Calculated properties

1. trigonal SrBeSbH (space group P3m1, trigonal): perturbation theory for phonon-assisted absorption (PBEsol, moved to HSE06's band edges) phonon-assisted α for ħω just above E_g 288.7 per cm, coefficient of phonon-mediated optical absorption at 10 K for a photon energy 0.2 eV above the energy gap 148.2 per cm